r2SCAN on HSE06 geometries run on m-hafnia, fluorine–niobium complex (F_{i}–Nb_{Hf}), charge +1, spin 1/2, about C1 symmetry, nucleus: Hf with 7 O at 2.06 to 2.27 Å and 1 F at 2.23 Å, 2.2 Å from the atom with the most spin finished: net spin on the atom (in its Voronoi cell) = -0.003 electrons
rev-vdW-DF2 run on Rh(CH2CHCH2)(CO)2 on Al/Rh-terminated RhAl(110) at an initial Al adatom coverage of 15.8 × 10¹⁴ cm⁻², in-plane cell area 1.01 nm² (remark: the surface itself rearranges) finished: shortest bond from adsorbate Rh to surface Al = 2.49 Å, shortest bond from adsorbate C to surface Al = 2.02 Å, shortest bond from adsorbate O to surface Al = 1.81 Å, longest Rh-C bond length within the adsorbate = 2.40 Å, longest C-C bond length within the adsorbate = 1.46 Å, longest C-O bond length within the adsorbate = 1.39 Å
r2SCAN run on α-quartz germania, yttrium–silicon complex (Y_{Ge}–Si_{Ge}), charge -1, C1 symmetry, atom: the defect's Si, with 4 O as neighbours (remark: the structure may be metastable in r2SCAN) finished: single-atom (Einstein) wavenumber (stiffest axis, with all other atoms held) = 725 cm-1, single-atom (Einstein) wavenumber (middle axis, with all other atoms held) = 644 cm-1, single-atom (Einstein) wavenumber (softest axis, with all other atoms held) = 620 cm-1
rev-vdW-DF2 run on Ni(CH3CH(CH2)NC(CH3)NCH(CH3)CH3) adsorbed on Ni/Si-terminated NiSi(010) (axes b < a < c) (remark: this method missed its lab check) finished: formation energy (against Ni(s), CH4(g), NH3(g) and H2(g)) = 3.99 eV
r2SCAN on HSE06 geometries run on wurtzite aluminum nitride, lithium–calcium complex (Li_{Al}–Ca_{Al}), charge -2, spin 1/2, about Cs symmetry, nucleus: Al with 4 N at 1.83 to 1.90 Å, 1.83 Å from the atom with the most spin, mean of 2 alike finished: quadrupole coupling eQVzz/h of ²⁷Al = -4.24 MHz, net spin on the atom (in its Voronoi cell) = -0.002 electrons
HSE06 run on Al3InAs4 (P-43m, No. 215), oxygen interstitial, atomically ordered alloy, each species in equilibrium with its pure elemental phase (remark: a lower state may be missing; not checked against measurements) finished: formation energy with Fermi level in mid gap = -1.59 eV, most stable charge with Fermi level in mid gap = -2 e, formation energy with Fermi level at valence band top (charge 0) = -1.41 eV, formation energy with Fermi level at valence band top (charge -2) = 0.56 eV
HSE06 on r2SCAN+rVV10 geometries run on zinc blende polymorph of GaN with an anion-site P fraction of 4.17%, σ = 0, Ga48P2N46 supercell (remark: not checked against measurements) finished: highest filled level relative to the wurtzite phase's (aligned at the anions) = -0.14 eV, lowest empty level relative to the wurtzite phase's (aligned at the anions) = -0.28 eV
r2SCAN+rVV10 run on hydroxylated (-111) face of monoclinic-phase ZrO2 bearing 4.5 bridging OH groups per square nanometer, F atom (bonded to Si) of intact adsorbed SiF4, coverage = 0.75/nm2 (remark: a bond of the surface opens) finished: bond length F-Si = 1.62 Å, height above the adsorbate-free surface's top heavy atom = 2.4 Å
PBEsol on r2SCAN+rVV10 geometries run on a free-standing (101) film of 6 cation layers cut from tetragonal (P42/nmc) HfO2, indexed on a 3.6 × 3.6 × 5.2 Å cell, with 2 H2O taken up on each face, doped with 1 Ti for Hf per 45 Å² cell, dopants in the middle layers (remark: not checked against measurements) finished: solution energy (taking up rutile TiO2 and giving off monoclinic HfO2) = 0.112 eV per Ti
rev-vdW-DF2 run on single Re adatom on clean GaN(10-10), before reaction with the surface (remark: the same calculation in r2SCAN+rVV10 missed its lab check; rests on an intact structure that is metastable against reacting with the surface) finished: binding energy against the free atom (positive if bound) = 3.68 eV
r2SCAN+rVV10 run on (10-14) CoCl2, top Co atom (originally bonded to 5 Cl) carrying 2 N2H4, surface area of 1.49 nm² per cell finished: Bader charge of the Co atom = 1.24 e, total Bader charge of the ligands = 0.28 e, outward displacement of the Co atom = 0.19 Å, length of the Co atom's shortest bond to the surface = 2.40 Å, number of the Co atom's remaining bonds to the surface = 4
r2SCAN+rVV10 run on Si3N4(0001) (β phase) covered by NH2 at 6.0 per nm² and NH at 6.0 per nm², etch step (*N)2(*NH)SiF + HF(g) + HF(g) → (*N)2SiF2···*NH2 + HF(g) (HF adding across the Si-N back bond (to *NH), with a second HF as the proton's relay), surface area of 1.50 nm² per cell (remark: not checked against measurements) finished: reaction energy (from the separated reactants to the separated products) = 0.05 eV, reaction energy (from the separated reactants to the adsorbed products, before desorption) = -0.71 eV, desorption energy of the gaseous product = 0.76 eV
r2SCAN+rVV10 run on AlN in the flat-layer P6_3/mmc-type hexagonal structure (planarity imposed), cation sites 6.25% occupied by Si and 2.08% vacant for charge neutrality, εxx = εyy = 0% referred to the wurtzite phase's (0001) plane, one SQS realization, Al44Si3N48 (remark: not checked against measurements) finished: energy relative to the wurtzite film = 407.2 meV per formula unit
HSE06 run on silicon-I, silicon–antimony complex (Si_{i}–Sb_{Si}), lowest-energy configuration for each charge state finished: relaxation volume (charge 0) = 23.6 Å³, slope of the formation energy with tensile biaxial strain in the (001) plane (charge 0, minimum over orientations) = -294 meV/%, slope of the formation energy with tensile biaxial strain in the (001) plane (charge 0, maximum over orientations) = 42 meV/%, slope of the formation energy with tensile strain under uniaxial stress along [110] (charge 0, minimum over orientations) = -182 meV/%, slope of the formation energy with tensile strain under uniaxial stress along [110] (charge 0, maximum over orientations) = 26 meV/%
rev-vdW-DF2 run on clean Ni(111), ordered monolayer of the amine C10H6F17N (R-NH2 → RNH2*, R = 1H,1H,2H,2H-perfluorodecyl), packing density 2.4 molecules/nm², 1 per supercell (remark: this kind of calculation missed its lab check; such tilts were far too large) finished: tilt of the tails from the surface normal = 56 degrees
ωB97X-D3(BJ) run on gas-phase conversion of HfCl3F to HfCl4 via protonolysis by HCl with release of HF finished: activation entropy at 298 K and 1 bar (from separated reactants, singlet path) = -142.3 J/(mol K), zero-point contribution to the activation enthalpy (from separated reactants, singlet path) = 0.9 kJ/mol